First-principles data

compound & symmetry & system & theory & result \\
\hline
Hf$_{3}$Sb$_{2}$S$_{3}$(10$\bar{1}$0) surface & P$\bar{6}$2m & 18.8-Å-thick slab & DFT (PBEsol) & average distance from each atom to its closest neighbor 2.546 angstrom; distance between the top and bottom atomic planes of the slab 17.26 angstrom; minimum distance between any two atoms 2.283 angstrom \\
NaH & Fm-3m & (110) surface, 6.8 Å film & DFT (r2SCAN) & calculated minimum direct band gap 4.158 eV \\